Formula & Symmetry & System & Theory & Remark & Result & experiment \\
\hline
Ir(111) (Fm-3m) on PdGa(111) (P2_13) & - & - & r2SCAN+rVV10 & - & ideal work of separation 3.36 J/m2; d_min (film–substrate) 2.60 Å; contact potential difference 0.864 eV & - \\
Ca3Ti2O7(110) (Cmc2_1) on 4H SiC(11-20) & - & - & r2SCAN+rVV10 & - & ideal work of separation 2.45 J/m2; d_min (film–substrate) 1.67 Å; interface dipole -2.57 eV & - \\
Pb(110) (Fm-3m) on GeO2(110) (P4_2/mnm) & - & - & r2SCAN+rVV10 & - & d_min (film–substrate) 2.34 Å; interface dipole -2.19 eV & - \\
Pt(100) contact to 1L-PtTe2 & - & - & r2SCAN+rVV10 & the sheet didn't stay whole & unrelaxed work of adhesion 2.16 J/m2; interface distance d 2.23 Å; WF of the contact 5.80 eV; vacuum level change (sheet-covered minus bare surface) -1.06 eV & - \\
4H-SiC channel with an amorphous Zr0.6Ca0.4O0.97N0.42 dielectric & - & - & dielectric-dependent PBE0 & a learned potential made the glass & computed gate dielectric bandgap 4.14 eV & - \\
HfRu(110) (Pm-3m) on MgAl2O4(110) (Fd-3m) & - & - & r2SCAN+rVV10 & this method failed a lab check: work of separation & ideal work of separation 1.96 J/m2 & - \\
Ag3Sn(100) (Pmmn) on Cu(100) (Fm-3m), lattice match 2 & - & - & r2SCAN+rVV10 & - & ideal work of separation 2.58 J/m2; d_min (film–substrate) 2.60 Å; contact potential difference -0.102 eV & - \\
WC-type NbN & P-6m2 & - & r2SCAN & - & E_f -1.33 eV atom⁻¹ & NbN (hexagonal): formation enthalpy = -55.9 kcal/mol, or -1.21 eV/atom (298 K) \\
monolayer WSSe stacked on monolayer PtSTe & - & - & HSE06 with r2SCAN's spin-orbit shift & - & computed E_g(PtSTe) 1.23 eV; computed E_g(WSSe) 1.90 eV & - \\
4H-SiC channel with an amorphous La0.9Y0.1O1.09N0.27 dielectric & - & - & r2SCAN with hybrid band edges & a learned potential made the glass; this method failed a lab check: barrier for electrons & ΔE_c (barrier for electrons) -0.0890 eV & - \\
HoAs(100) (Fm-3m) on NaAlF4(010) (Cmcm) & - & - & r2SCAN+rVV10 & - & d_min (film–substrate) 2.79 Å; interface dipole 0.989 eV & - \\
Fm-3m Cu(111) on Fm-3m Cs2ZrCl6(111) & - & - & r2SCAN+rVV10 with HSE06 band edges & this method failed a lab check: a barrier's change between two metals on one substrate & Schottky barrier height for electrons 1.30 eV; Schottky barrier height for holes 3.63 eV & - \\
ZnO(11-20) (P6_3mc) on AlP(110) (F-43m) & - & - & r2SCAN+rVV10 & - & ideal work of separation 1.56 J/m2; d_min (film–substrate) 1.76 Å; interface dipole -0.584 eV & - \\
HfB2(10-11) (P6/mmm) on AlP(110) (F-43m) & - & - & r2SCAN+rVV10 & this method failed a lab check: work of separation & ideal work of separation 1.94 J/m2 & - \\
Cmcm Y3Ge4(001) on Fm-3m SrS(100) & - & - & r2SCAN+rVV10 & - & d_min (film–substrate) 2.86 Å; interface dipole 1.07 eV & - \\
PtPd3Ca4 & P4/mmm & - & r2SCAN & - & crystal density 6.57 g/cm3; formation energy with respect to competing phases 22 meV/atom; E_coh per atom 4.02 eV atom⁻¹; DOS at the Fermi level 0.29 per eV per atom & - \\
Mg3Zn3In2N2S6 & Pca21 & - & r2SCAN & - & bulk modulus B 81 GPa & - \\
AlP(110) (F-43m)/Y6WO12(01-12) (R-3) heterojunction, lattice match 2 & - & - & r2SCAN+rVV10 with HSE06 band edges & - & valence band offset E_v(AlP) − E_v(Y6WO12) 1.49 eV; conduction band offset E_c(AlP) − E_c(Y6WO12) -0.665 eV & - \\
IrRuEr2 & P4/mmm & (211) face & r2SCAN & - & surface energy per unit area 1.99 J/m2 & - \\
NaBr(100) (Fm-3m)/BaTiO3(11-20) (R3m) heterojunction & - & - & r2SCAN+rVV10 with HSE06 band edges & - & valence band offset E_v(NaBr) − E_v(BaTiO3) -0.356 eV; conduction band offset E_c(NaBr) − E_c(BaTiO3) 1.32 eV & - \\
Pd4Se(100) (P-42_1c) on InF3(0001) (R-3c), lattice match 2 & - & - & r2SCAN+rVV10 & this method failed a lab check: work of separation & ideal work of separation 0.996 J/m2 & - \\
Fm-3m LiBr(100) on Pnma CsPbBr3(010) & - & - & r2SCAN+rVV10 with HSE06 band edges & - & valence band offset E_v(LiBr) − E_v(CsPbBr3) -1.24 eV; conduction band offset E_c(LiBr) − E_c(CsPbBr3) 3.23 eV & - \\
SnInPt2 & P-6m2 & (11-20) face & r2SCAN & - & electron work function 4.55 eV & - \\
NaNbO3/NaSbO3 interface on CaTiO3(001) & - & - & a dielectric-dependent hybrid+SOC & - & valence band offset E_v(NaNbO3) − E_v(NaSbO3) 0.824 eV; computed E_g(NaNbO3) 3.54 eV; computed E_g(NaSbO3) 3.93 eV & - \\